formula  space group  system  theory  result
Th4As3PTe4  No. 121  -  DFT (PBEsol)  transverse elastic wave velocity in the polycrystal 2.122 km/s; θD from the mean sound velocity 237.5 K
Au-Cu compound AuCu5  -  (001)-oriented film, ~13 Å thick ({111} of the parent cubic lattice), outermost Cu replaced by Zn  DFT (PBEsol)  workfunction 4.58 eV